{"formula": "cubic LiMgPdCd", "sg": "F-43m", "xc": "DFT (PBE)", "formation energy from the elements [eV atom⁻¹]": -0.46}
{"formula": "tetragonal CuSn7O8", "sg": "I4mm", "xc": "PBE+D3(BJ)", "calculated band-gap energy [eV]": 0.00}